Simulation summary

According to transition-state theory on HSE06-D3(BJ)//r²SCAN+rVV10, the reaction GeCl4(g) → GeCl3* + Cl* (dissociative adsorption) at two bonded surface atoms (bare Si and bare Si) on otherwise H-terminated Si(110) (1.25 nm² cell) (remark: r2SCAN+rVV10 missed its lab check on barriers) has a log₁₀ of the first-order rate constant for reaction from the adsorbed state, in s⁻¹, at 800 °C of 11.6 and a log₁₀ of the first-order rate constant for reaction from the adsorbed state, in s⁻¹, at 1000 °C of 11.7.

According to transition-state theory on rev-vdW-DF2//r²SCAN+rVV10, the reaction O-AlEt2* → O-AlHEt* + CH2=CH2 (β-hydride elimination; following O-H* + AlEt3 → O-AlEt2* + C2H6; the grafted Al is bonded to one O and one OH of the surface) on α-cristobalite SiO2(101) with 4.9 single Si-OH groups per nm² (1.63 nm² cell) (remark: not checked against measurements) has a base-10 logarithm of the barrier-crossing rate constant in s⁻¹ at 100 °C of -10.3, a base-10 logarithm of the barrier-crossing rate constant in s⁻¹ at 200 °C of -5.4, a base-10 logarithm of the barrier-crossing rate constant in s⁻¹ at 300 °C of -2.1 and a base-10 logarithm of the barrier-crossing rate constant in s⁻¹ at 400 °C of 0.2.

According to transition-state theory on HSE06-D3(BJ)//r²SCAN+rVV10, the reaction SnH4(g) → SnH3* + H* (dissociative adsorption; SnH3 goes to the Ge atom and H to the Si atom) at the two atoms of one dimer (bare Si and bare Ge) on adsorbate-free Si(001)-(2×1) (2.36 nm² cell) (remark: r2SCAN+rVV10 missed its lab check on barriers; a barrierless path may exist) has a log₁₀ of the first-order rate constant for reaction from the adsorbed state, in s⁻¹, at 400 °C of 11.6, a log₁₀ of the first-order rate constant for reaction from the adsorbed state, in s⁻¹, at 600 °C of 11.7, a log₁₀ of the first-order rate constant for reaction from the adsorbed state, in s⁻¹, at 800 °C of 11.8 and a log₁₀ of the first-order rate constant for reaction from the adsorbed state, in s⁻¹, at 1000 °C of 11.8.